{"formula": "slab model of the monoclinic ZrO₂ (100) surface (P21/c, free-standing, 7 cation layers)", "case": "bare", "xc": "r²SCAN+rVV10", "remark": "not checked against measurements", "mean cation–O bond length for 2-coordinate O on the higher-vacuum-level side [Å]": 1.98, "Bader charge averaged over O atoms bound to 2 cations on the face of higher vacuum level [e]": -1.21, "mean cation–O bond length for 4-coordinate O on the higher-vacuum-level side [Å]": 2.25, "Bader charge averaged over O atoms bound to 4 cations on the face of higher vacuum level [e]": -1.39}
{"formula": "slab model of the monoclinic HfO₂ (010) surface (P21/c, free-standing, 7 cation layers)", "case": "bare", "xc": "r²SCAN+rVV10", "remark": "not checked against measurements", "average bond length of 2-fold coordinated surface O [Å]": 1.98, "mean Bader charge of 2-coordinate oxygen at the surface [e]": -1.24, "average bond length of 4-fold coordinated surface O [Å]": 2.21, "mean Bader charge of 4-coordinate oxygen at the surface [e]": -1.37}
{"formula": "free-standing Hf₀.₅Zr₀.₅O₂ slab (parent phase: antipolar orthorhombic Pbca, orientation: (010), cation layers: 5)", "case": "indexed on a 10.0 × 5.2 × 5.1 Å cell, Hf and Zr in alternate planes, bare", "xc": "r²SCAN+rVV10", "remark": "not checked against measurements", "average bond length of 2-fold coordinated O at the surface with the lower vacuum level [Å]": 1.98, "mean net Bader charge of O with 2 nearest-neighbor cations at the face with the lower E_vac [e]": -1.23, "average bond length of 3-fold coordinated O at the surface with the lower vacuum level [Å]": 2.14, "mean net Bader charge of O with 3 nearest-neighbor cations at the face with the lower E_vac [e]": -1.34}
{"formula": "unsupported 2-cation-layer slab model of the rutile (P42/mnm) GeO₂ (110) surface", "case": "bare", "xc": "r²SCAN+rVV10", "remark": "not checked against measurements", "average bond length of 2-fold coordinated surface O [Å]": 1.78, "mean Bader charge of 2-coordinate oxygen at the surface [e]": -1.21, "average bond length of 3-fold coordinated surface O [Å]": 1.92, "mean Bader charge of 3-coordinate oxygen at the surface [e]": -1.27}
{"formula": "freestanding anatase (I41/amd) TiO₂ (001) slab with 6 cation layers", "case": "2×2 cell, with 6 H2O taken up on each face per 57 Å² cell", "xc": "r²SCAN+rVV10", "remark": "not checked against measurements; some molecules are loosely bound and turn easily; sensitive to the arrangement of H", "average bond length of 2-fold coordinated O at the surface with the lower vacuum level [Å]": 1.83, "mean net Bader charge of O with 2 nearest-neighbor cations at the face with the lower E_vac [e]": -1.12, "average bond length of 3-fold coordinated O at the surface with the lower vacuum level [Å]": 1.97, "mean net Bader charge of O with 3 nearest-neighbor cations at the face with the lower E_vac [e]": -1.20, "mean bond distance of OH attached to 1 cation on the side with the lower vacuum level [Å]": 1.93, "avg. Bader charge of 1-fold cation-coordinated OH on the slab face with lower E_vac [e]": -0.61}